According to r2SCAN, an N vacancy with added 2 F near the interface of Si2N2O on Si(001) (0.2 Å into the Si from interface 1) (remark: one site in one model; not checked against measurements) has a passivation reaction energy (negative if exothermic) exchanging atoms with F2 molecules (Fermi level at mid-gap of Si) of -9.17 eV and a passivation reaction energy (negative if exothermic) from 2 HF, releasing H2 (Fermi level at mid-gap of Si) of -3.54 eV.